DFT results

Co$_3$CdN (Pm$\bar{3}$m, cubic); r²SCAN; R at λ = 450 nm 35 %; R at λ = 550 nm 44 %; R at λ = 633 nm 54 %; R at λ = 650 nm 54 %
CaAlGe (P-6m2); r²SCAN; minimum Al–Ge interatomic distance 2.44 Å; minimum Ca–Al interatomic distance 3.03 Å; minimum Ca–Ge interatomic distance 3.14 Å
Ag$_3$IF$_2$ (C2/m, monoclinic); r²SCAN; zz component of the I electric-field-gradient tensor in its principal axis system 11.2 ×10²¹ V/m²; EFG asymmetry (I) 0.31; absolute value of the nuclear quadrupole coupling constant of iodine 186 MHz; highest I NQR frequency 54.7 MHz
Ba$_6$Bi$_2$SbP (P2$_1$/c, monoclinic); r2SCAN+rVV10; E$_{form}$ -1.19 eV/atom
ordered SrMg$_{0.5}$Zn$_{0.5}$ (P4/mmm, tetragonal); r²SCAN; elastic stiffness constant C$_{11}$ 38.2 GPa; elastic stiffness constant C$_{12}$ 15.4 GPa; elastic stiffness constant C$_{13}$ 18.2 GPa; elastic stiffness constant C$_{33}$ 32.5 GPa; elastic stiffness constant C$_{44}$ 22.2 GPa; elastic stiffness constant C$_{66}$ 17.4 GPa
Ag$_3$Al$_4$ (R$\bar{3}$m, rhombohedral); r²SCAN (remark: metallic, and in good metals electrons carry most of the heat); ratio of bulk to shear moduli (K/G) 2.53; longitudinal elastic wave velocity (v$_l$) 4.96 km s⁻¹; shear wave velocity 2.52 km s⁻¹; v$_m$ 2.83 km s⁻¹; Debye temperature 331 K; glass limit of κ$_{lat}$ 0.86 W m-1 K-1
AlP (P4$_2$/mnm, tetragonal); r²SCAN; zz component of the Al electric-field-gradient tensor in its principal axis system 0.75 ×10²¹ V/m²; EFG asymmetry (Al) 0.33; absolute value of the nuclear quadrupole coupling constant of aluminum 2.64 MHz; highest Al NQR frequency 0.776 MHz; zz component of the P electric-field-gradient tensor in its principal axis system -0.09 ×10²¹ V/m²; EFG asymmetry (P) 0.08
CoTi$_2$Se$_4$ (C2/m, monoclinic); r²SCAN (remark: metallic, and in good metals electrons carry most of the heat); ratio of bulk to shear moduli (K/G) 1.49; longitudinal elastic wave velocity (v$_l$) 4.78 km s⁻¹; shear wave velocity 2.84 km s⁻¹; v$_m$ 3.15 km s⁻¹; Debye temperature 351 K; glass limit of κ$_{lat}$ 0.82 W m-1 K-1
stibnite Sb$_2$S$_3$; r2SCAN+rVV10; elastic stiffness constant C$_{11}$ 33.2 GPa; elastic stiffness constant C$_{12}$ 16.7 GPa; elastic stiffness constant C$_{13}$ 12.9 GPa; elastic stiffness constant C$_{22}$ 98.4 GPa; elastic stiffness constant C$_{23}$ 26.2 GPa; elastic stiffness constant C$_{33}$ 45.6 GPa
Ba$_2$SnTe$_2$S$_2$ (P2$_1$/m, monoclinic); r2SCAN+rVV10; ratio of bulk to shear moduli (K/G) 1.91; longitudinal elastic wave velocity (v$_l$) 3.19 km s⁻¹; shear wave velocity 1.77 km s⁻¹; v$_m$ 1.98 km s⁻¹; Debye temperature 183 K; glass limit of κ$_{lat}$ 0.36 W m-1 K-1
Au2MnIn (Fm-3m); r²SCAN; minimum Au–In interatomic distance 2.86 Å; minimum Au–Mn interatomic distance 2.86 Å
C14H12N4PbS2 (Pc); r2SCAN+rVV10; effective mass of electrons 5.00 m₀
YBO$_3$ (Cmcm, orthorhombic); r2SCAN shifted to the HSE06 gap; lowest photon energy with direct absorption coefficient α$_{dir}$ ≥ 1 μm⁻¹ 6.36 eV; theoretical E$_{onset}$ − E$_g$ 0.35 eV; lowest photon energy with direct absorption coefficient α$_{dir}$ ≥ 10 μm⁻¹ 7.69 eV; direct absorption coefficient at 589 nm 0.00 per μm; theoretical maximum power conversion efficiency of a 0.5 μm thick solar cell from direct absorption 0.0 %
1T-CrS$_2$; r2SCAN+rVV10; absorptive part ε$_2$ of the interband dielectric function averaged from 800 to 2500 nm 14
NaUI4 (C2/m); r2SCAN+rVV10; in-plane electron effective mass 0.82 m₀; electron effective mass m$_n$* (density of states) 0.89 m₀; effective density of states at the conduction band edge at 300 K 2.1e+19 cm^-3; separation between the lowest conduction band and the next one of the same spin 0.67 eV; energy offset to the CBM of the other spin channel 0.62 eV; hole mass 6.8 m₀
Mg2CoRuP2 (Ibam); r²SCAN; bulk elastic modulus 128 GPa
Ca3RhSn (Fmmm); r²SCAN; CIELAB lightness 79; CIELAB a* (+ red, − green) -2; b* coordinate in CIELAB colour space 10; chroma in the CIE L*a*b* colour space 10
SnMoO$_2$ (P2/c, monoclinic); r2SCAN+U+rVV10; maximum integrated spin magnetization within an atomic sphere 1.75 μB
Li$_4$FePtO$_6$ (C2, monoclinic); r2SCAN+U; 3d-projected electron count per Fe site in the occupied bands 5.6; DOS-weighted average of E − E$_F$ over occupied Fe 3d states -6.13 eV; 5d-projected electron count per Pt site in the occupied bands 7.5; DOS-weighted average of E − E$_F$ over occupied Pt 5d states -4.25 eV; 2p-projected electron count per O site in the occupied bands 5.1; DOS-weighted average of E − E$_F$ over occupied O 2p states -3.24 eV
TiRuPt (Amm2, orthorhombic); r²SCAN; minimum Ti–Ru interatomic distance 2.61 Å; minimum Ru–Pt interatomic distance 2.70 Å; minimum Ti–Pt interatomic distance 2.70 Å
Ti$_4$AlGeC$_2$ (P$\bar{6}$m2, hexagonal); r²SCAN; bare plasma frequency ω$_{pl}$ 3.73 eV; root-mean-square Fermi velocity 4.47 ×10⁵ m/s; product of resistivity and mean free path 16.3 ×10⁻¹⁶ Ω m²; minimum plasma frequency 2.91 eV; Drude plasma energy (maximum over directions) 4.08 eV; ρ$_{0λ}$ along the best axis 13.9 ×10⁻¹⁶ Ω m²
AuLa3N (P4/mbm); r2SCAN+rVV10; 2p-projected electron count per N site in the occupied bands 3.9; DOS-weighted average of E − E$_F$ over occupied N 2p states -3.12 eV
Np2ONS (P3m1); r2SCAN shifted to the HSE06 gap; static refractive index n(0) 3.46; electronic contribution to the dielectric constant 11.9; 589 nm refractive index 2.76; long-wavelength Δn 0.242; birefringence Δn at 589 nm 0.717; lowest photon energy with direct absorption coefficient α$_{dir}$ ≥ 1 μm⁻¹ 1.25 eV
MnO2 (I4/m); r2SCAN+U; G 51.0 GPa; modulus of elasticity in tension 136 GPa; Poisson's ratio 0.34; density 4.27 g/cm³; inverse volume compressibility 136 GPa; universal elastic anisotropy index 9.4 [measured: density = 4230 kg/m³ (cryptomelane, α); MnO2 (pyrolusite, P42/mnm): bulk modulus = 260 GPa (isothermal)]
AgBiMo4O14 (I4); r²SCAN; average volume per atom 16.5 A^3/atom
CsSnI$_3$ (Pnma, orthorhombic); r2SCAN+rVV10; average volume of cesium atoms by Bader partitioning 41.5 Å3; average volume of tin atoms by Bader partitioning 24.5 Å3; average volume of iodine atoms by Bader partitioning 52.9 Å3
LaMg$_3$Sn$_2$ (C2/m, monoclinic); r²SCAN; ρλ product along the least favorable axis 41.6 ×10⁻¹⁶ Ω m²
Ba$_2$SeS$_6$ (P$\bar{1}$, triclinic); r2SCAN+rVV10; elastic stiffness constant C$_{45}$ 1.3 GPa; elastic stiffness constant C$_{46}$ -1.7 GPa; elastic stiffness constant C$_{56}$ 1.0 GPa
MgZnIn$_2$F$_6$ (Fm$\bar{3}$m, cubic); r²SCAN; 3d-projected electron count per Zn site in the occupied bands 10; centre of gravity of the occupied Zn 3d states with respect to the top of the valence band -5.39 eV; 5s-projected electron count per In site in the occupied bands 1.8; centre of gravity of the occupied In 5s states with respect to the top of the valence band -1.46 eV; 5p-projected electron count per In site in the occupied bands 0.5; centre of gravity of the occupied In 5p states with respect to the top of the valence band -4.79 eV
BaLaCuSi$_3$ (Fmmm, orthorhombic); r²SCAN; interband imaginary permittivity ε″ at 0.5 eV 20; interband imaginary permittivity ε″ at 0.75 eV 16; interband imaginary permittivity ε″ at 1 eV 14; interband imaginary permittivity ε″ at 1.25 eV 14; interband imaginary permittivity ε″ at 1.5 eV 16; interband imaginary permittivity ε″ at 2 eV 16
Na$_6$Ca$_3$P$_4$S$_{16}$ (R3m, rhombohedral); r²SCAN; 3p-projected electron count per P site in the occupied bands 2.8; 3p-projected electron count per S site in the occupied bands 4.8; centre of gravity of the occupied S 3p states with respect to the top of the valence band -2.13 eV
Sc$_{12}$Co$_6$Pt (Im$\bar{3}$, cubic); r²SCAN; Sc atomic magnetic moment μ(Sc) 0.17 μB; Co atomic magnetic moment μ(Co) -0.83 μB